DFT results

Task: estimate the HSE06 on r2SCAN geometries result for an In atom (bonded to 6 O; to 5 O without the defect; 2.75 Å from the defect) at interstitial H (charge -1; as a hydroxyl; nearest metals Zn at 2.5 Å, In at 2.7 Å, In at 2.7 Å, In at 2.9 Å and Ga at 3.1 Å) in amorphous In-Ga-Zn oxide (In:Ga:Zn = 4:2:3) (remark: such values missed their lab check, which had only other elements; a learned potential made the glass; it may ionize in a larger cell; metals trap two of the electrons, and in HSE06 such forms are almost never as stable as charge +1).
Answer: quadrupole coupling C_Q of ¹¹⁵In 205 MHz

Q: What does HSE06 on r2SCAN geometries give for an In atom (bonded to 5 O; to 6 O without the defect; 3.43 Å from the defect) at an O vacancy holding two H (charge 0; as two H on metals; the missing O was bonded to 1 In, 1 Ga and 2 Zn; nearest metals Ga at 1.9 Å, Zn at 2.1 Å, Zn at 3.1 Å, In at 3.3 Å and In at 3.4 Å) in a-InGaZnO₄ (cooling rate 270 K/ps) (remark: such values missed their lab check, which had only other elements; a learned potential made the glass; includes a lasting rearrangement of the glass)?
A: The quadrupole coupling C_Q of ¹¹⁵In is 278 MHz.

Q: What does HSE06 on r2SCAN geometries give for an In atom (bonded to 5 O; to 6 O without the defect; 2.99 Å from the defect) at interstitial H (charge -1; as a hydroxyl; nearest metals In at 2.6 Å, In at 2.7 Å, In at 2.8 Å, In at 2.9 Å and In at 3.0 Å) in glassy In₂O₃ (remark: such values missed their lab check, which had only other elements; a learned potential made the glass; metals trap two of the electrons, and in HSE06 such forms are almost never as stable as charge +1; includes a lasting rearrangement of the glass)?
A: The quadrupole coupling C_Q of ¹¹⁵In is 194 MHz.

Task: estimate the LAK on r2SCAN geometries result for an In atom (bonded to 6 O at 2.09 to 2.28 Å) in amorphous mixed oxide of indium, gallium and zinc in the atomic proportions 2:1:2 (quenched, defect-free, sample ID 3) (remark: such values missed their lab check, which had only other elements; a learned potential made the glass).
Answer: quadrupole coupling C_Q of ¹¹⁵In -100 MHz